Computed values

DFT-r2SCAN predicts that Pt5Ni (Cmmm) has a DOS within ~0.2 eV of E$_{F}$ of 1.285 states/eV per atom, a near-E$_{F}$ spin polarization of -31.88 % and a max. atomic spin moment m$_{s}$ of 1.101 Bohr magnetons.